Relaxed structures from a DFT study of Na on Al's site at the threading screw (c-type) dislocation in AlN (P63mc)

They can include metastable forms and reference structures, such as a clean host or a free molecule. Learned potentials proposed many of the starting structures, and made any amorphous part.

The defect in the dipole's cell (Al335N336Na, charge +2), relaxed in r2SCAN:
672
Lattice="17.0646 -18.8737 2.4891 20.2065 18.8737 -2.4891 0 0 9.9566" pbc="T T T"
N 26.648 11.66 -1.413
N 17.363 11.702 -1.332
N 15.82 14.379 -1.326
N 20.452 11.702 -1.204
N 23.553 11.687 -1.232
N 18.901 14.422 -1.101
N 22.009 14.402 -1.05
Al 14.228 9.906 -1.029
Al 26.673 9.864 -0.864
Al 15.794 7.236 -0.826
Al 17.342 9.905 -0.768
Al 15.785 12.576 -0.835
N 20.461 17.109 -0.798
Al 25.105 7.187 -0.728
Al 20.446 9.896 -0.651
Al 23.557 9.886 -0.684
Al 25.123 12.568 -0.673
Al 17.333 4.513 -0.554
Al 18.887 7.204 -0.644
Al 21.994 7.197 -0.61
Al 18.894 12.596 -0.625
Al 22.009 12.584 -0.573
Al 20.431 4.506 -0.456
Al 23.542 4.499 -0.493
Al 17.335 15.284 -0.513
Al 20.46 15.277 -0.392
Al 18.881 1.815 -0.227
Al 21.981 1.811 -0.206
N 4.931 4.512 -0.118
Al 23.505 -0.884 0.126
Al 1.834 0.882 0.085
Al 4.92 0.881 0.083
Al 36.013 0.881 0.134
N 31.336 1.875 0.052
N 7.991 4.625 0.085
Al 14.102 -0.923 0.194
Al 7.955 0.926 0.242
N 9.342 2.083 0.17
N 32.862 4.519 0.232
Al 26.575 -0.914 0.301
Al 32.895 0.892 0.274
N 9.604 7.224 0.39
Al 15.757 -3.582 0.49
Al 25.06 -3.602 0.523
Al 6.472 3.598 0.471
N 11.159 9.916 0.532
N 11.064 -4.519 0.598
N 11.163 4.521 0.579
N 29.779 -4.492 0.662
Al 11.068 1.5 0.669
N 29.714 4.465 0.741
Al 12.658 -3.536 0.821
Al 29.654 -1.314 0.808
Al 7.989 6.358 0.796
N 12.711 7.224 0.752
Al 26.608 -6.322 0.875
Al 28.101 -3.717 0.914
Al 31.362 3.564 0.94
Al 9.458 3.781 0.874
N 28.193 7.161 0.904
N 14.257 9.924 0.873
N 31.414 -1.874 1.049
N 12.872 1.972 1.031
N 26.637 9.857 1.036
N 7.981 -4.503 1.055
N 14.277 4.567 1.093
N 15.812 7.228 1.075
N 17.356 9.92 1.132
N 15.805 12.629 1.065
Al 11.13 -6.299 1.179
N 9.568 -1.746 1.219
N 26.601 4.485 1.178
Al 11.122 6.317 1.158
N 25.077 7.18 1.168
N 20.446 9.902 1.25
N 23.541 9.89 1.217
N 25.096 12.584 1.23
Al 9.575 -9.01 1.327
Al 29.735 -6.284 1.266
N 4.907 -4.488 1.346
N 17.335 4.484 1.345
Al 29.786 6.27 1.313
N 18.893 7.195 1.257
N 21.987 7.187 1.291
Al 12.673 9.014 1.309
N 18.904 12.619 1.276
N 22 12.601 1.327
N 28.119 1.766 1.379
N 20.428 4.481 1.445
N 23.526 4.476 1.407
N 17.356 15.328 1.384
Al 9.566 -3.626 1.507
N 6.439 -1.785 1.524
Al 28.223 8.967 1.48
Al 14.222 11.707 1.466
N 20.458 15.305 1.507
Al 8.019 -6.314 1.554
Al 31.307 -3.615 1.583
N 34.389 -1.728 1.628
N 15.757 1.754 1.579
N 25.041 1.772 1.622
Al 12.7 3.691 1.552
Al 14.232 6.356 1.571
Al 15.782 9.021 1.618
N 3.363 -1.776 1.666
N 18.863 1.775 1.674
N 21.963 1.776 1.694
Al 28.171 3.638 1.659
Al 26.647 6.305 1.671
Al 25.099 8.982 1.73
Al 26.655 11.64 1.671
Al 17.335 11.704 1.748
Al 17.323 6.307 1.814
Al 18.884 9.001 1.802
Al 21.992 8.995 1.841
Al 23.555 11.681 1.846
Al 15.776 14.394 1.751
Al 6.476 -3.618 1.914
Al 15.76 3.613 1.913
Al 20.428 6.302 1.921
Al 23.536 6.299 1.879
Al 20.444 11.693 1.872
N 17.287 -0.928 1.989
N 20.406 -0.919 1.984
N 23.508 -0.927 2.024
N 1.821 0.922 1.985
N 4.92 0.926 1.989
N 35.98 0.934 2.028
Al 25.074 3.613 2.004
Al 18.895 14.389 1.977
Al 22.01 14.376 2.027
Al 3.367 -3.606 2.074
N 14.08 -0.977 2.114
N 7.96 0.936 2.107
Al 18.863 3.608 2.08
Al 21.967 3.607 2.106
N 26.562 -0.955 2.155
Al 7.892 -0.891 2.217
Al 10.672 -0.718 2.199
Al 14.121 0.949 2.185
N 32.795 0.993 2.194
N 18.889 -14.372 2.325
N 18.861 -3.609 2.256
N 21.976 -3.61 2.275
Al 4.91 -0.915 2.332
Al 32.78 -0.93 2.255
Al 29.295 0.82 2.334
Al 17.295 0.913 2.337
Al 26.492 0.879 2.315
Al 20.472 17.067 2.276
N 15.769 -14.369 2.422
N 20.426 -6.292 2.433
N 15.742 -3.62 2.385
N 25.086 -3.623 2.422
Al 1.82 -0.912 2.373
Al 35.977 -0.907 2.37
Al 20.4 0.913 2.376
Al 23.484 0.91 2.379
N 10.984 0.997 2.431
N 6.489 3.622 2.377
N 17.328 -11.685 2.509
N 20.438 -11.675 2.476
N 18.878 -8.987 2.513
N 21.985 -8.973 2.543
N 17.315 -6.299 2.487
N 23.541 -6.298 2.527
N 29.504 -0.884 2.53
N 23.532 -11.637 2.593
N 15.771 -9.002 2.629
N 14.214 -11.676 2.694
N 25.104 -8.981 2.722
N 14.202 -6.348 2.688
N 12.63 -3.69 2.726
Al 15.724 -1.768 2.724
Al 18.846 -1.781 2.664
Al 21.944 -1.785 2.684
Al 3.379 1.782 2.668
N 9.563 3.702 2.733
N 8.034 6.335 2.696
Al 20.445 -15.294 2.847
N 26.65 -6.306 2.771
N 28.181 -3.653 2.772
Al 25.02 -1.799 2.8
Al 6.453 1.786 2.766
Al 34.46 1.778 2.797
N 31.351 3.69 2.825
Al 17.35 -15.291 2.871
N 12.639 -9.009 2.888
Al 20.412 -4.479 2.909
Al 18.894 -12.593 3.026
N 11.072 -11.704 3.006
Al 17.316 -4.478 2.963
Al 23.511 -4.489 2.995
Al 9.502 1.856 3.034
Al 4.928 4.489 2.958
Al 14.257 -15.289 3.054
Al 15.797 -12.589 3.134
Al 21.985 -12.583 3.07
Al 17.342 -9.894 3.14
Al 20.433 -9.884 3.099
Al 18.878 -7.183 3.065
Al 21.97 -7.177 3.09
N 11.081 -6.32 3.08
Al 28.096 -1.832 3.139
N 11.164 6.292 3.058
Al 23.52 -9.864 3.212
N 9.533 -9.013 3.226
Al 15.79 -7.204 3.19
N 29.782 -6.242 3.164
Al 14.234 -4.544 3.173
Al 7.989 4.53 3.217
N 29.744 6.258 3.223
N 12.711 8.993 3.209
Al 14.241 -9.885 3.325
Al 25.07 -7.189 3.264
Al 26.602 -4.508 3.263
Al 12.717 -1.966 3.314
Al 32.959 4.556 3.252
Al 12.694 -12.567 3.389
N 9.424 -3.737 3.377
Al 31.493 1.955 3.354
N 12.669 3.53 3.45
N 28.194 8.958 3.383
N 14.259 11.702 3.363
Al 26.638 -9.863 3.462
Al 12.678 -7.211 3.477
N 7.958 -6.346 3.455
N 31.336 -3.472 3.502
N 28.059 3.701 3.538
N 14.248 6.286 3.465
Al 9.571 7.205 3.461
N 15.803 8.997 3.517
Al 11.125 -9.908 3.631
Al 28.189 -7.167 3.573
N 26.604 6.316 3.571
N 25.078 8.984 3.631
Al 11.126 9.904 3.611
N 17.354 11.706 3.646
N 26.637 11.65 3.573
N 15.806 14.414 3.646
Al 11.098 -4.526 3.664
Al 29.726 -4.456 3.74
Al 11.078 4.509 3.678
Al 29.782 4.464 3.74
N 17.341 6.281 3.713
N 18.896 8.992 3.702
N 21.991 8.988 3.743
N 23.548 11.694 3.747
Al 9.567 -7.222 3.841
N 6.434 -3.586 3.825
N 10.961 -1.376 3.795
N 15.779 3.569 3.804
N 20.435 6.282 3.821
N 23.526 6.278 3.782
Al 12.663 7.206 3.841
N 20.45 11.702 3.774
N 29.675 1.517 3.881
N 25.058 3.578 3.911
N 18.905 14.415 3.879
N 22.012 14.405 3.929
N 3.347 -3.578 3.974
N 18.874 3.58 3.978
N 21.968 3.578 4.006
Al 28.219 7.179 3.971
Al 14.222 9.905 3.95
N 7.911 -0.872 4.064
N 14.113 0.866 4.099
Al 14.191 4.497 4.146
Al 26.663 9.862 4.119
Al 15.778 12.597 4.135
Al 7.971 -4.605 4.172
Al 9.289 -2.065 4.198
N 4.894 -0.88 4.231
N 32.86 -0.816 4.168
N 17.294 0.879 4.229
N 26.54 0.87 4.194
Al 15.769 7.206 4.151
Al 17.331 9.901 4.209
N 20.479 17.11 4.177
N 1.813 -0.879 4.272
N 35.988 -0.867 4.263
N 20.408 0.885 4.275
N 23.496 0.882 4.28
Al 12.439 1.767 4.254
Al 26.594 4.585 4.272
Al 18.873 7.201 4.332
Al 25.081 7.215 4.253
Al 20.438 9.897 4.328
Al 23.548 9.895 4.296
Al 25.12 12.574 4.307
Al 4.908 -4.511 4.425
Al 27.924 2.005 4.351
Al 17.299 4.504 4.421
Al 21.98 7.202 4.369
Al 18.892 12.593 4.355
Al 22.006 12.587 4.406
Al 31.373 -1.846 4.491
Al 20.412 4.508 4.521
Al 23.514 4.511 4.483
Al 17.344 15.287 4.457
N 15.791 -1.826 4.619
N 18.873 -1.809 4.562
N 21.971 -1.808 4.583
N 3.405 1.811 4.569
Al 15.69 1.808 4.597
Al 20.464 15.278 4.586
N 20.447 -15.263 4.747
Al 6.444 -1.814 4.662
N 25.066 -1.813 4.702
Al 34.423 -1.795 4.669
N 6.537 1.81 4.668
Al 18.839 1.814 4.744
Al 25.023 1.823 4.726
N 34.507 1.831 4.688
N 17.34 -15.26 4.769
N 20.429 -4.496 4.81
Al 3.365 -1.813 4.751
Al 21.945 1.818 4.775
N 14.235 -15.252 4.945
N 18.892 -12.576 4.926
N 17.322 -4.506 4.862
N 23.544 -4.501 4.897
N 9.72 1.859 4.893
N 4.959 4.503 4.861
N 15.779 -12.571 5.033
N 21.999 -12.567 4.971
N 17.336 -9.894 5.039
N 20.441 -9.88 5
N 18.882 -7.192 4.965
N 21.991 -7.184 4.991
N 28.156 -1.871 4.965
N 23.548 -9.868 5.111
N 15.787 -7.228 5.088
N 14.259 -4.624 5.068
N 12.905 -2.085 5.149
Al 17.327 -0.88 5.062
Al 20.411 -0.88 5.062
Al 23.498 -0.879 5.105
Al 1.857 0.882 5.064
Al 4.96 0.878 5.073
Al 36.053 0.88 5.107
N 8.072 4.522 5.108
N 33.015 4.659 5.142
Al 17.351 -17.089 5.177
N 14.219 -9.876 5.222
N 25.106 -7.195 5.162
N 26.659 -4.523 5.155
Al 14.291 -0.926 5.221
Al 26.625 -0.933 5.207
Al 8.149 0.922 5.172
N 31.711 2.139 5.217
N 12.673 -12.529 5.274
Al 18.874 -3.577 5.335
Al 33.039 0.91 5.298
Al 18.905 -14.391 5.403
N 26.674 -9.873 5.361
N 12.646 -7.222 5.38
Al 21.971 -3.58 5.352
N 9.618 7.209 5.359
Al 15.82 -14.385 5.502
N 11.092 -9.915 5.535
N 28.235 -7.18 5.47
Al 20.429 -6.276 5.512
Al 15.779 -3.596 5.451
Al 25.072 -3.592 5.499
Al 6.497 3.582 5.466
N 11.16 9.904 5.51
Al 17.355 -11.69 5.588
Al 20.442 -11.684 5.554
Al 18.891 -8.982 5.591
Al 21.98 -8.974 5.624
Al 17.337 -6.284 5.561
Al 23.528 -6.283 5.607
N 11.084 -4.523 5.563
N 29.803 -4.463 5.633
Al 11.179 -1.501 5.647
Al 29.959 2.111 5.555
N 11.185 4.514 5.571
Al 23.524 -11.665 5.682
Al 15.806 -8.997 5.709
N 9.537 -7.225 5.742
N 29.808 4.281 5.666
N 12.708 7.21 5.738
Al 14.264 -11.662 5.766
Al 25.082 -8.983 5.801
Al 14.264 -6.355 5.782
Al 26.629 -6.297 5.844
Al 28.171 -3.548 5.809
Al 9.592 3.534 5.796
Al 8.03 6.301 5.767
N 14.257 9.913 5.85
Al 12.791 -3.78 5.856
N 28.21 7.134 5.873
Al 12.683 -9.006 5.966
N 9.374 -1.974 6.011
Al 31.646 3.829 5.985
N 14.265 4.497 6.029
N 15.806 7.208 6.047
N 26.655 9.865 6.019
N 15.813 12.613 6.036
Al 11.141 -11.698 6.094
Al 11.128 -6.316 6.145
N 7.968 -4.568 6.076
Al 11.12 6.295 6.148
N 17.356 9.909 6.108
Al 29.735 -6.256 6.235
N 12.679 1.74 6.197
N 26.629 4.484 6.183
N 18.895 7.194 6.234
N 25.09 7.181 6.155
N 20.45 9.9 6.229
N 23.548 9.892 6.197
N 25.11 12.591 6.206
Al 9.576 -9.01 6.303
N 4.906 -4.48 6.325
N 31.375 -1.729 6.33
Na 29.449 -0.482 6.276
N 28.263 1.813 6.258
N 17.336 4.488 6.324
Al 29.798 6.233 6.263
N 21.992 7.186 6.27
Al 12.675 9.002 6.288
N 18.908 12.613 6.256
N 22.007 12.601 6.306
N 20.435 4.481 6.423
N 23.537 4.47 6.385
Al 14.227 11.696 6.437
N 17.364 15.325 6.364
Al 9.545 -3.691 6.535
N 15.807 1.782 6.502
Al 12.68 3.623 6.482
Al 14.227 6.311 6.524
Al 28.237 8.959 6.456
N 20.469 15.304 6.485
Al 8.012 -6.354 6.557
Al 31.286 -3.562 6.598
N 6.488 -1.754 6.559
N 34.456 -1.742 6.564
N 18.883 1.779 6.646
N 25.126 1.753 6.625
Al 15.78 9.007 6.591
Al 26.682 11.667 6.647
N 3.38 -1.771 6.652
N 21.991 1.776 6.676
Al 28.152 3.618 6.731
Al 26.659 6.308 6.665
Al 25.11 8.989 6.712
Al 17.34 11.693 6.723
Al 15.797 14.365 6.731
Al 17.325 6.308 6.792
Al 18.887 8.999 6.779
Al 21.998 8.995 6.82
Al 23.567 11.686 6.824
Al 6.482 -3.611 6.894
Al 15.768 3.617 6.891
Al 20.433 6.302 6.899
Al 23.543 6.298 6.859
Al 20.45 11.692 6.851
N 17.331 -0.926 6.968
N 20.429 -0.916 6.963
N 23.534 -0.917 7.003
N 1.843 0.924 6.964
N 4.963 0.928 6.967
N 36.009 0.933 7.01
Al 25.083 3.605 6.988
Al 18.903 14.386 6.953
Al 22.023 14.378 7.005
N 17.367 -17.057 7.075
Al 3.372 -3.602 7.057
N 14.288 -0.939 7.086
N 26.694 -0.945 7.137
N 8.169 0.975 7.092
Al 18.871 3.61 7.055
Al 21.976 3.608 7.088
N 18.876 -3.607 7.236
Al 8.123 -0.949 7.164
Al 32.918 -0.911 7.216
Al 11.572 0.715 7.176
Al 14.352 0.89 7.194
N 32.933 0.945 7.165
N 18.912 -14.371 7.303
N 21.988 -3.606 7.252
Al 4.947 -0.912 7.315
Al 17.335 0.916 7.311
Al 26.68 0.924 7.301
Al 20.496 17.065 7.258
N 15.819 -14.356 7.4
N 20.435 -6.293 7.412
N 15.764 -3.622 7.358
N 25.103 -3.608 7.401
N 11.264 -1.002 7.411
Al 1.837 -0.91 7.353
Al 36.004 -0.909 7.354
Al 20.423 0.916 7.354
Al 23.531 0.916 7.364
N 6.509 3.62 7.361
N 17.347 -11.677 7.487
N 20.453 -11.678 7.455
N 18.888 -8.986 7.491
N 21.996 -8.981 7.523
N 17.326 -6.299 7.463
N 23.549 -6.295 7.507
N 23.559 -11.669 7.578
N 15.785 -8.987 7.609
Al 18.872 -1.779 7.647
Al 3.403 1.783 7.643
N 14.256 -11.628 7.665
N 25.109 -8.991 7.699
N 14.218 -6.336 7.683
N 26.657 -6.324 7.739
N 12.686 -3.706 7.714
N 28.213 -3.65 7.726
Al 15.796 -1.785 7.746
Al 21.962 -1.781 7.663
Al 6.524 1.769 7.701
N 9.62 3.687 7.701
N 8.047 6.346 7.659
Al 20.466 -15.295 7.826
Al 25.037 -1.778 7.755
Al 34.494 1.777 7.803
N 31.353 3.638 7.823
Al 17.379 -15.291 7.852
N 12.644 -9.005 7.868
Al 17.33 -4.482 7.938
Al 20.423 -4.479 7.888
Al 4.938 4.482 7.94
Al 14.315 -15.274 8.004
Al 18.907 -12.592 8.005
N 11.096 -11.72 8.001
Al 18.885 -7.183 8.044
N 11.085 -6.298 8.046
Al 23.518 -4.484 7.973
Al 12.746 -1.857 8.015
N 11.167 6.314 8.049
Al 15.818 -12.576 8.108
Al 21.998 -12.592 8.052
Al 17.351 -9.889 8.12
Al 20.441 -9.887 8.079
Al 21.978 -7.18 8.068
N 29.775 -6.26 8.14
Al 31.522 1.82 8.147
Al 8.017 4.545 8.146
Al 23.532 -9.883 8.189
N 9.54 -9.005 8.204
Al 15.803 -7.195 8.178
Al 25.072 -7.199 8.238
Al 14.263 -4.528 8.2
Al 26.602 -4.54 8.202
Al 27.888 -1.965 8.201
N 29.747 6.212 8.159
N 12.714 9.004 8.187
Al 14.258 -9.859 8.308
Al 9.53 1.965 8.292
Al 32.96 4.514 8.317
N 14.263 11.698 8.337
Al 12.765 -12.499 8.375
Al 26.64 -9.879 8.439
N 9.577 -3.535 8.432
N 12.823 3.731 8.351
N 14.289 6.341 8.425
Al 9.572 7.21 8.445
N 28.201 8.94 8.356
Al 12.68 -7.203 8.451
N 8 -6.293 8.452
N 31.345 -3.563 8.482
N 15.816 9.013 8.492
Al 11.128 -9.904 8.612
Al 28.189 -7.184 8.551
N 28.196 3.494 8.591
Al 11.15 4.525 8.637
N 26.645 6.249 8.557
N 25.095 8.967 8.609
Al 11.123 9.9 8.589
Al 11.17 -4.51 8.661
Al 29.744 -4.493 8.728
N 29.879 0.766 8.681
N 17.356 6.29 8.694
N 18.905 8.992 8.681
N 21.998 8.984 8.72
Al 9.585 -7.209 8.831
N 6.465 -3.572 8.785
N 11.286 1.37 8.774
N 15.813 3.583 8.801
Al 29.811 4.462 8.811
N 20.446 6.281 8.799
N 23.541 6.267 8.757
Al 12.68 7.221 8.808
N 25.086 3.555 8.877
N 3.366 -3.578 8.955
N 30.029 -0.473 9.049
N 14.337 0.868 9.043
N 18.897 3.579 8.955
N 21.989 3.575 8.986
Al 28.233 7.163 8.96
Al 8.053 -4.498 9.129
N 8.132 -0.869 9.078
N 33.017 -0.811 9.106
Al 14.274 4.604 9.146
Al 9.803 -1.769 9.233
Al 31.538 -1.838 9.181
N 4.951 -0.879 9.208
N 26.689 0.848 9.192
N 17.355 0.88 9.21
Al 12.957 2.062 9.175
N 1.836 -0.881 9.251
N 36.018 -0.871 9.254
N 20.439 0.883 9.252
N 23.547 0.876 9.255
Al 26.655 4.49 9.257
Al 4.939 -4.501 9.4
N 18.854 -1.807 9.547
N 3.374 1.812 9.542
Al 28.283 1.771 9.461
Al 6.552 -1.808 9.576
N 15.716 -1.811 9.648
N 21.972 -1.808 9.561
N 25.082 -1.82 9.647
N 6.456 1.826 9.597
Al 15.802 1.813 9.64
N 20.457 -15.261 9.725
Al 3.402 -1.811 9.721
Al 34.465 -1.798 9.681
Al 25.109 1.804 9.679
N 34.43 1.823 9.703
N 17.344 -15.261 9.752
N 17.299 -4.499 9.841
N 20.42 -4.494 9.788
N 14.226 -15.26 9.911
N 18.891 -12.574 9.905
N 18.871 -7.188 9.944
N 23.535 -4.501 9.872
N 12.533 -1.865 9.873
N 15.777 -12.572 10.009
N 22.002 -12.571 9.951
N 17.327 -9.886 10.019
N 20.437 -9.88 9.979
N 21.984 -7.184 9.967
N 28.089 -1.989 10.017
Al 20.406 -0.881 10.041
N 23.544 -9.87 10.086
N 15.761 -7.201 10.075
N 25.094 -7.205 10.137
N 26.626 -4.563 10.101
N 14.181 -4.524 10.091
Al 17.294 -0.878 10.051
Al 17.368 -17.089 10.158
N 14.211 -9.882 10.206
N 12.675 -12.573 10.273
N 26.671 -9.872 10.34
N 12.632 -7.215 10.349
Al 18.861 -3.577 10.314
Al 21.963 -3.581 10.332
Al 18.908 -14.39 10.382
Al 15.811 -14.386 10.477
Al 20.443 -11.685 10.532
N 11.091 -9.921 10.509
N 28.225 -7.185 10.452
Al 17.326 -6.277 10.545
Al 20.422 -6.275 10.49
Al 17.351 -11.687 10.566
Al 18.886 -8.98 10.57
Al 21.977 -8.974 10.6
Al 23.521 -6.286 10.584
Al 23.529 -11.666 10.651
Al 15.793 -8.985 10.69
N 9.541 -7.221 10.728
Al 14.261 -11.673 10.757
Al 25.076 -8.988 10.779
Al 14.223 -6.301 10.753
Al 12.678 -8.998 10.944
Al 11.132 -11.707 11.064
N 17.336 -17.059 12.057
